Calculated properties

r²SCAN predicts that an O atom (neighbours Ga at 1.86 Å (which has 4 O), Ga at 1.86 Å (3 O), In at 2.18 Å (6 O); 5.42 Å from the defect) at an O vacancy holding one H (charge 0; as H on metal; the missing O was bonded to 2 In and 2 Zn; nearest metals Zn at 1.9 Å, In at 2.1 Å, In at 2.3 Å, Zn at 2.4 Å and Ga at 2.7 Å) in amorphous 2:1:2 indium-gallium-zinc oxide (remark: not checked against measurements; a learned potential made the glass; it may ionize in a larger cell; this form is never the stable one in HSE06) has an isotropic ¹⁷O hyperfine coupling of -58.9 MHz, a principal ¹⁷O hyperfine value (smallest in size) of -47.5 MHz, a principal ¹⁷O hyperfine value (middle in size) of -47.6 MHz and a principal ¹⁷O hyperfine value (largest in size) of -81.7 MHz.

r²SCAN predicts that an O atom (neighbours Ga at 1.83 Å (which has 4 O), In at 2.15 Å (4 O), In at 2.22 Å (6 O), In at 2.31 Å (5 O); 2.43 Å from the defect) at an O vacancy (charge +1; the missing O was bonded to 2 In, 1 Ga and 1 Zn; nearest metals In at 1.9 Å, Zn at 2.3 Å, In at 2.8 Å, Ga at 3.3 Å and Ga at 3.4 Å) in amorphous InGaZnO4 (cooled at 270 K/ps) (remark: not checked against measurements; a learned potential made the glass; it may ionize in a larger cell; this form is never the stable one in HSE06) has an isotropic ¹⁷O hyperfine coupling of -91.0 MHz, a principal ¹⁷O hyperfine value (smallest in size) of -78.0 MHz, a principal ¹⁷O hyperfine value (middle in size) of -78.0 MHz and a principal ¹⁷O hyperfine value (largest in size) of -116 MHz.

HSE06 on r2SCAN geometries gives an O atom (neighbours In at 2.04 Å (which has 5 O), In at 2.07 Å (3 O), In at 2.13 Å (5 O); 2.86 Å from the defect) at an O vacancy (charge +1; the missing O was bonded to 1 In and 2 Zn; nearest metals In at 1.7 Å, Zn at 2.1 Å, Zn at 2.7 Å, In at 3.6 Å and In at 3.6 Å) in amorphous ternary oxide containing indium and zinc in a mole ratio of 5 to 1 (remark: not checked against measurements; a learned potential made the glass; this form is never the stable one in HSE06) an isotropic ¹⁷O hyperfine coupling of -41.4 MHz, a principal ¹⁷O hyperfine value (smallest in size) of -30.8 MHz, a principal ¹⁷O hyperfine value (middle in size) of -31.4 MHz and a principal ¹⁷O hyperfine value (largest in size) of -62.1 MHz.

HSE06 on r2SCAN geometries gives an O atom (neighbours Ga at 1.85 Å (which has 4 O), Ga at 1.90 Å (4 O), Zn at 2.16 Å (4 O), Ga at 2.17 Å (4 O); 2.48 Å from the defect) at an O vacancy holding one H (charge 0; as H on metal; the missing O was bonded to 2 Ga and 1 Zn; nearest metals Ga at 1.8 Å, Zn at 2.0 Å, Ga at 2.2 Å, Ga at 2.6 Å and Ga at 2.8 Å) in amorphous ternary oxide containing gallium and zinc in a mole ratio of 5 to 1 (remark: not checked against measurements; a learned potential made the glass; this form is never the stable one in HSE06) an isotropic ¹⁷O hyperfine coupling of -61.9 MHz, a principal ¹⁷O hyperfine value (smallest in size) of -55.6 MHz, a principal ¹⁷O hyperfine value (middle in size) of -55.9 MHz and a principal ¹⁷O hyperfine value (largest in size) of -74.2 MHz.

r²SCAN predicts that an O atom (neighbours Ga at 1.92 Å (which has 4 O), Zn at 1.96 Å (4 O), In at 2.09 Å (5 O); 1.95 Å from the defect) at an O vacancy (charge +1; the missing O was bonded to 1 In, 2 Ga and 1 Zn; nearest metals Ga at 1.7 Å, Zn at 1.9 Å, In at 2.5 Å, Ga at 2.7 Å and Ga at 3.0 Å) in amorphous 1:3:6 indium-gallium-zinc oxide (remark: not checked against measurements; a learned potential made the glass; it may ionize in a larger cell; this form is never the stable one in HSE06) has an isotropic ¹⁷O hyperfine coupling of -100 MHz, a principal ¹⁷O hyperfine value (smallest in size) of -93.0 MHz, a principal ¹⁷O hyperfine value (middle in size) of -94.0 MHz and a principal ¹⁷O hyperfine value (largest in size) of -114 MHz.

HSE06 on r2SCAN geometries gives an O atom (neighbours Ga at 1.85 Å (which has 4 O), Ga at 2.16 Å (5 O), In at 2.18 Å (4 O), Ga at 2.33 Å (6 O); 2.43 Å from the defect) at an O vacancy holding one H (charge 0; as H on metal; the missing O was bonded to 3 Ga; nearest metals Ga at 1.8 Å, Ga at 2.1 Å, Ga at 2.3 Å, Ga at 3.2 Å and Ga at 3.3 Å) in amorphous ternary oxide containing indium and gallium in a mole ratio of 1 to 5 (remark: not checked against measurements; a learned potential made the glass; it may ionize in a larger cell; this form is never the stable one in HSE06) an isotropic ¹⁷O hyperfine coupling of -71.0 MHz, a principal ¹⁷O hyperfine value (smallest in size) of -57.0 MHz, a principal ¹⁷O hyperfine value (middle in size) of -57.0 MHz and a principal ¹⁷O hyperfine value (largest in size) of -100 MHz.

HSE06 on r2SCAN geometries gives an O atom (neighbours Ga at 1.82 Å (which has 3 O), Ga at 1.88 Å (5 O), Zn at 2.22 Å (5 O); 3.01 Å from the defect) at an O vacancy (charge +1; the missing O was bonded to 1 In and 2 Ga; nearest metals Ga at 1.8 Å, Ga at 1.9 Å, In at 2.7 Å, Zn at 3.4 Å and In at 3.5 Å) in amorphous In-Ga-Zn oxide (In:Ga:Zn = 1:3:2) (remark: not checked against measurements; a learned potential made the glass; this form is never the stable one in HSE06) an isotropic ¹⁷O hyperfine coupling of -57.1 MHz, a principal ¹⁷O hyperfine value (smallest in size) of -44.8 MHz, a principal ¹⁷O hyperfine value (middle in size) of -45.5 MHz and a principal ¹⁷O hyperfine value (largest in size) of -81.0 MHz.

LAK on r2SCAN geometries gives an O atom (neighbours Zn at 1.88 Å (which has 3 O), Zn at 2.01 Å (5 O), Zn at 2.12 Å (4 O), In at 2.16 Å (5 O); 2.63 Å from the defect) at interstitial H (charge 0; as H on metal; nearest metals Zn at 1.7 Å, In at 2.2 Å, Zn at 2.3 Å, Zn at 2.7 Å and In at 3.2 Å) in amorphous ternary oxide containing indium and zinc in a mole ratio of 1 to 2 (remark: a learned potential made the glass; the structure isn't a minimum in HSE06; this form is never the stable one in HSE06) an isotropic ¹⁷O hyperfine coupling of -19.8 MHz, a principal ¹⁷O hyperfine value (smallest in size) of -0.2 MHz, a principal ¹⁷O hyperfine value (middle in size) of 0.2 MHz and a principal ¹⁷O hyperfine value (largest in size) of -59.5 MHz.

r²SCAN gives an O atom (neighbours Ga at 1.85 Å (which has 3 O), Ga at 1.87 Å (4 O), Ga at 2.06 Å (6 O); 2.7 Å from the defect) at an O vacancy (charge +1; the missing O was bonded to 1 In and 2 Ga; nearest metals Ga at 1.5 Å, Ga at 1.9 Å, In at 2.4 Å, Ga at 3.5 Å and Ga at 3.5 Å) in amorphous ternary oxide containing indium and gallium in a mole ratio of 1 to 2 (remark: not checked against measurements; a learned potential made the glass; this form is never the stable one in HSE06) an isotropic ¹⁷O hyperfine coupling of -27.9 MHz, a principal ¹⁷O hyperfine value (smallest in size) of -14.3 MHz, a principal ¹⁷O hyperfine value (middle in size) of -14.7 MHz and a principal ¹⁷O hyperfine value (largest in size) of -54.5 MHz.

r²SCAN predicts that an O atom (neighbours Ga at 1.91 Å (which has 4 O), Zn at 1.99 Å (5 O), Ga at 2.02 Å (5 O), Zn at 2.14 Å (4 O); 2.33 Å from the defect) at an O vacancy holding two H (charge +1; as two H on metals; the missing O was bonded to 3 Ga and 1 Zn; nearest metals Ga at 1.8 Å, Ga at 2.0 Å, Ga at 2.4 Å, Zn at 2.5 Å and Ga at 3.5 Å) in amorphous 1:4:1 indium-gallium-zinc oxide (remark: a learned potential made the glass; the structure isn't a minimum in HSE06; this form is never the stable one in HSE06) has an isotropic ¹⁷O hyperfine coupling of -53.6 MHz, a principal ¹⁷O hyperfine value (smallest in size) of -33.4 MHz, a principal ¹⁷O hyperfine value (middle in size) of -33.6 MHz and a principal ¹⁷O hyperfine value (largest in size) of -93.9 MHz.

r²SCAN predicts that an O atom (neighbours Ga at 1.94 Å (which has 5 O), Zn at 2.02 Å (4 O), Ga at 2.03 Å (4 O), In at 2.31 Å (4 O); 1.83 Å from the defect) at an O vacancy holding one H (charge 0; as H on metal; the missing O was bonded to 1 In and 2 Ga; nearest metals In at 1.5 Å, Ga at 1.8 Å, Zn at 2.3 Å, Ga at 2.8 Å and Zn at 3.7 Å) in amorphous 1:2:1 indium-gallium-zinc oxide (remark: not checked against measurements; a learned potential made the glass; this form is never the stable one in HSE06) has an isotropic ¹⁷O hyperfine coupling of -41.0 MHz, a principal ¹⁷O hyperfine value (smallest in size) of -27.3 MHz, a principal ¹⁷O hyperfine value (middle in size) of -27.4 MHz and a principal ¹⁷O hyperfine value (largest in size) of -68.2 MHz.

HSE06 on r2SCAN geometries predicts that an O atom (neighbours In at 2.06 Å (which has 3 O), In at 2.14 Å (6 O), In at 2.18 Å (6 O); 3.71 Å from the defect) at an O vacancy (charge +1; the missing O was bonded to 4 In; nearest metals In at 2.1 Å, In at 2.2 Å, In at 2.3 Å, In at 2.7 Å and Ga at 3.6 Å) in amorphous In-Ga oxide (In:Ga = 2:1) (remark: not checked against measurements; a learned potential made the glass; this form is never the stable one in HSE06) has an isotropic ¹⁷O hyperfine coupling of -25.3 MHz, a principal ¹⁷O hyperfine value (smallest in size) of -14.6 MHz, a principal ¹⁷O hyperfine value (middle in size) of -14.7 MHz and a principal ¹⁷O hyperfine value (largest in size) of -46.6 MHz.